BaCa2O3 [P1]
functional: DFT (r2SCAN)
calculated density: 4.41 g/cc
energy above the convex hull of competing phases: 65 meV/atom
cohesive energy: 5.45 eV/atom

LuTa7O19 [P-6c2]
functional: G0W0 from r2SCAN
G0W0-corrected r2SCAN minimum direct band gap: 5.15 eV
offset of the smallest direct gap above the band gap in G0W0 starting from r2SCAN: 0.00 eV